Computed values

With PBEsol, we obtain for NaGaSnO4 (I-4) a C13 of 31.62 GPa, a C33 of 37.65 GPa, a C44 of 22.82 GPa, a Poisson's ratio νH in the Hill approximation of 0.302, an aggregate compressional wave velocity VP of 3.947 km/s and a transverse wave speed cT in a polycrystalline solid of 2.100 km/s.